[rVV10] C8H24N6NiO4 (P-1, no. 2): calculated band gap = 1.32 eV
[TASK] Cd3MgS2Se2 (Fmm2, no. 42): calculated band gap = 2.81 eV
[hybrid DFT (HSE06)] PbTe4Zn2 (I-42m, no. 121), on the lattice of Zn2GeTe4: calculated band gap = 0.00 eV
[DFT (LDA)] AcCsS2 (P63/mmc, no. 194): calculated band gap = 2.58 eV